First-principles data

Crystal  Space group  System  Functional  Remark  Result
grain-boundary diffusion of the Al self-interstitial atom in CsCl-type NiAl along the Σ3 (111) symmetric [11̄0] tilt boundary  -  -  RPBE  not checked against measurements; the defect's lowest form includes an antisite, and might come apart  migration barrier E_m, [11̄0] direction 1.29 eV; migration barrier E_m, [112̄] direction 1.29 eV; lowest-direction migration energy relative to bulk 1.00 eV; migration barrier in the easiest direction minus the bulk's, plus the segregation energy -2.82 eV
YZn₃  #62  r2SCAN-optimized geometry with lattice parameters b < a < c  HSE06  -  Fermi velocity averaged over the Fermi surface 5.81 ×10⁵ m/s
the reaction OH* → H* + O* on Ru(10-15)  -  -  rev-vdW-DF2  -  TS O···H distance (bond cleavage) 1.42 Å; imaginary frequency of the transition state (magnitude, rigid slab) 1323 cm⁻¹; net Bader charge of the adsorbate at the transition state -0.75 e; zero-point energy contribution to the forward activation barrier -0.21 eV
(111) face of TiN with a full O adlayer, one-third H-capped, occupying the positions of the missing next N layer  -  C atom (in C6H19N2Si, which has no bond to the surface; bonded to 3 H and Si; C-Si 1.84 Å) of reacted SiMe2(NMe2)2 (turned into C6H19N2Si (with H from the slab, with no bond to the surface)), adsorbed at a surface density of 1.08 × 10¹⁴ per cm²  r2SCAN on r2SCAN+rVV10 geometries  an idealized termination; other products may be lower; the hole is probably overscreened in this small cell; a charge-transfer final state, so the main line may lie higher  net Bader charge of the core-ionized carbon atom, core-hole charge included -1.51 e; increase in the adsorbate's Bader electron population with the core hole (an overestimate of the charge transfer) 0.65
an isolated pair of neutral Mn and Cd atoms  -  lowest electronic state found, spin-unrestricted  scalar-relativistic r2SCAN  -  ⟨S**2⟩ at r = 0.3 Å 1.24; ⟨S**2⟩ at r = 0.35 Å 0.76; ⟨S**2⟩ at r = 0.4 Å 0.76; ⟨S**2⟩ at r = 0.45 Å 0.77; ⟨S**2⟩ at r = 0.5 Å 3.76; ⟨S**2⟩ at r = 0.6 Å 3.76
α-CaF₂  -  nitrogen interstitial  HSE06  a lower state may be missing; this method missed its lab check on levels  ZPL position for hole capture by a center of charge -1 4.95 eV; lattice relaxation energy for hole capture by the -1 charge state 2.06 eV; luminescence band maximum for radiative capture of a hole by the defect with charge -1 2.90 eV; luminescence band width at 300 K for capture of a hole by the defect with charge -1 0.85 eV
α-Al₂O₃  #167  substitutional fluorine on the oxygen site, defect charge of +1  r2SCAN  -  F displacement from the ideal lattice site 0.12 Å
gaseous Rh(EtCp)  -  name: (ethylcyclopentadienyl)rhodium  ωB97X-D3(BJ)  -  zero-point vibrational energy 3.815 eV
EtSH adsorbed on hydroxylated β-Ga2O3(010), with 5.8 terminal OH and 5.8 bridging OH per nm²  -  non-dissociative adsorption, θ = 0.73 nm⁻²  rev-vdW-DF2//r2SCAN+rVV10  not checked against measurements  adsorption energy (negative if bound) -0.72 eV
amorphous In-Ga-Zn oxide (In:Ga:Zn = 2:2:1)  -  O atom (bonded to 1 In, 1 Ga and 1 Zn; 3.27 Å from the defect) at interstitial H (charge -1; as a hydroxyl; nearest metals Zn at 2.5 Å, In at 2.7 Å, Zn at 2.7 Å, In at 3.0 Å and Ga at 3.1 Å)  HSE06 on r2SCAN geometries  such values missed their lab check; a learned potential made the glass; metals trap two of the electrons, and in HSE06 such forms are almost never as stable as charge +1  ¹⁷O quadrupole coupling C_Q (eQV_zz/h) 3.22 MHz
tetragonal perovskite BaTiO₃  -  substitutional gallium on the barium site  r2SCAN  the perfect host is probably unstable at 0 K; this charge state isn't settled  minimum Ga–O interatomic distance in charge state +1 1.90 Å; off-center distance of the Ga dopant, charge state +1 1.30 Å; minimum Ga–O interatomic distance in charge state 0 2.04 Å; off-center distance of the Ga dopant, charge state 0 0.99 Å
β-ZrF₄ (100) surface  -  reaction Zr(CH3)3* + F* + CH4(g) → Zr(CH3)4* + HF(g) at a top Zr atom (originally bonded to 6 F), 1.54 nm² surface cell  HSE06-D3(BJ)//r2SCAN+rVV10  not checked against measurements  reaction energy of the ligand's uptake 2.96 eV
Si(100)-2×1 saturated with one OH and one H per dimer (OH groups aligned on one side of the row)  -  band of the antisymmetric C-H stretch of CH3 bonded to N (the higher in wavenumber of 2 such; 2 modes per cell) at the reacting site after the step O-H* + Hf(NEtMe)4 → O-Hf(NEtMe)3* + HNEtMe, cell area 1.2 nm²  r2SCAN+rVV10  the product may have lower forms  mean bond length ⟨r⟩ of the stretching bonds 1.095 Å; Cartesian spring constant between the bonded atoms along the internuclear axis 29.0 eV/Å²
GaSb  #216  Li_i at a (110) anti-phase boundary (APB), defect charge of +1  PBEsol on rescaled r2SCAN geometries (VASP)  not checked against measurements  segregation energy at the lowest-energy site in the fault (negative = bound) 0.015 eV; minimum segregation energy among sites near the fault, negative if attractive -0.042 eV
gaseous MoO2(Me-amd)⁺  -  cation of: (N,N'-dimethylacetamidinato)dioxomolybdenum  ωB97M-V//ωB97X-D3(BJ)  -  ground state multiplicity M 1
V3CAs  Cmcm  r2SCAN structure, axes a < c < b  LAK + Boltzmann transport with a constant mean free path  the same calculation in r2SCAN missed its lab check  ordinary R_H (B ∥ a, B → 0, 295 K) -1.67 ×10⁻¹⁰ m³/C; ordinary R_H (B ∥ b, B → 0, 295 K) -0.806 ×10⁻¹⁰ m³/C; R_H (ordinary, B → 0, B ∥ c, T = 295 K, negative if electron-like) -2.28 ×10⁻¹⁰ m³/C; orientationally averaged weak-field ordinary Hall coefficient at 295 K -1.59 ×10⁻¹⁰ m³/C
the reaction CCCHCHCHO* → CHCHCHCC* + O* on Cu(111)  -  -  rev-vdW-DF2  -  TS C···O distance (bond cleavage) 2.03 Å; imaginary frequency of the transition state (magnitude, rigid slab) 366 cm⁻¹; net Bader charge of the adsorbate at the transition state -1.46 e; zero-point energy contribution to the forward activation barrier -0.07 eV
a-HfO₂ with a surface OH coverage of 6.7 per nm²  -  reaction Hf(NMe2)4 → HfC8H24N4(H)* (in which the surface's O-H bond parts, with what it took from the surface in brackets; Hf(NMe2)4 = tetrakis(dimethylamido)hafnium) at a full inhibitor layer of pyrrole (bound by pyrrole + OH* → C4H4N* + H2O; 3.3 per nm²), A = 1.19 nm², P = 10 Pa  transition-state theory on r2SCAN+rVV10  not checked against measurements; from a constrained structure, not a true saddle; one patch of a glass that a learned potential made; the top may be a constrained point on the way into the layer; with estimated vibrations  Arrhenius activation energy of the reaction from the adsorbed state at 250 °C 0.42 eV; log10 of the attempt frequency for reaction from the adsorbed state in s⁻¹ at 250 °C 7.7; common logarithm of the forward reaction rate coefficient (per second, from the adsorbed state) at 250 °C 3.6; lg(k_rev/s⁻¹), T = 250 °C 2.4; base-10 logarithm of the per-site forward rate in s⁻¹ at 250 °C, assuming no reverse reaction -3.1
sellaite (MgF₂)  -  molybdenum interstitial  DD-RSH-CAM  this charge state isn't settled  minimum Mo–F interatomic distance in charge state +6 1.75 Å; minimum Mo–F interatomic distance in charge state +5 1.80 Å; minimum Mo–F interatomic distance in charge state +4 1.91 Å; minimum Mo–F interatomic distance in charge state +3 1.98 Å; minimum Mo–F interatomic distance in charge state +2 2.04 Å; minimum Mo–F interatomic distance in charge state +1 2.14 Å
the reaction SiFN(CH3)2* → N(CH3)2* + SiF* on Si-terminated NiSi2(111)  -  -  rev-vdW-DF2  not checked against measurements  reaction energy E_rxn, non-interacting separate adsorbates 0.37 eV
gas-phase reaction Al(CH3CH(CH2)CH3)2(Me-amd) → Al(CH3CH(CH2)CH2)(Me-amd) + CH3CH(CH3)CH3  -  Me-amd: N,N'-dimethylacetamidinate  transition-state theory on ωB97M-V//PBE0-D3(BJ) with Lindemann falloff  this method missed its lab check on main-group rates  log₁₀ of the unimolecular rate constant k_uni (s⁻¹) at 300 °C in 100 Pa of N₂ -9.9
gas-phase dissociative ionization e⁻ + InH(NMe2)2 → In(NMe2)2⁺ + H + 2 e⁻  -  -  ωB97M-V//ωB97X-D3(BJ)  not checked against measurements; a ground state's spin is unsure  thermochemical threshold at 0 K 9.39 eV
neutral Sr atom interacting with a neutral Pd atom in vacuum  -  lowest-energy spin-unrestricted solution found  scalar-relativistic r2SCAN  -  ⟨S**2⟩ at r = 2.2 Å 0.00
gas-phase reaction Hf(NH2)3(NMe2) → Hf(NH2)2(NMe2) + NH2  -  -  ωB97M(2)//PBE0-D3(BJ)  not checked against measurements; a structure keeps a stray imaginary mode  reaction enthalpy for bond cleavage at 298 K 442.8 kJ/mol